First-principles data

With PBEsol, we obtain for KNaNb2Se6 (Pmm2, No. 25) a heat of formation of -0.72 eV atom⁻¹.

Calculations on Cd3SnS2Se2 (Pmm2, No. 25) (in the Pb3SnS2Se2 lattice) with HSE06 yield a near-Fermi-level density of states (DOS, window half-width ≈ 0.2 eV) of 0.029 states/eV per atom.

Calculations on BaCaAg2Te2F2 (P4mm) (on the lattice of BaSrAg2Te2F2) with mTASK yield a calculated electronic band gap of 2.83 eV.

Calculations on CoCu3Al6 (P3m1, No. 156) with PBEsol yield a heat of formation of -0.32 eV atom⁻¹.